* amorphous SiO<sub>2</sub> with 4.1 OH/nm², reaction O-H* + Ru(EtCp)2 → O-Ru(EtCp)* + EtCpH (Ru(EtCp)2 = bis(ethylcyclopentadienyl)ruthenium) at a full inhibitor layer of dichlorodimethylsilane (bound by SiMe2Cl2 + H* → SiC2H6Cl* + HCl; 2.8 per nm²), 1.45 nm² periodic slab, gas held at 10 Pa: transition-state theory on optB88-vdW//r2SCAN+rVV10 (remark: not checked against measurements; one patch of a glass that a learned potential made; the slab has a lower form; with estimated vibrations) log10 k in s⁻¹ for the product desorption step at 250 °C 12.6
* amorphous HfO<sub>2</sub> with 6.7 OH/nm², reaction O-H* + ZnEt2 → O-ZnEt* + C2H6 (ZnEt2 = diethylzinc) at a full inhibitor layer of butanethiol (bound by BuSH + OH* → C4H9S* + H2O; 3.3 per nm²), less one molecule per cell,, 1.19 nm² periodic slab, gas held at 10 Pa: transition-state theory on r2SCAN+rVV10 (remark: not checked against measurements; one patch of a glass that a learned potential made; with estimated vibrations) log10 k in s⁻¹ for the product desorption step at 250 °C 11.9, log10 of the reaction probability at 250 °C -3.0